Simulation summary

At the PBE+D3(BJ) level, cubic Li2AuBi (F-43m) shows an electronic DOS in a window of about ±0.2 eV centered on the Fermi energy of 0.120 states/eV per atom.
At the DFT-PBE level, orthorhombic CuBiTeSe (Pmc2_1) (under biaxial strain of +1% in the (100) plane) (remark: doubtful) shows an electronic DOS in a window of about ±0.2 eV centered on the Fermi energy of 0.094 states/eV per atom.
According to DFT-PBE, trigonal PdNi3Si2 (P-3m1) has an electronic DOS in a window of about ±0.2 eV centered on the Fermi energy of 0.555 states/eV per atom.
At the DFT-PBE level, CSi3 (P-4m2) shows an electronic DOS in a window of about ±0.2 eV centered on the Fermi energy of 0.141 states/eV per atom.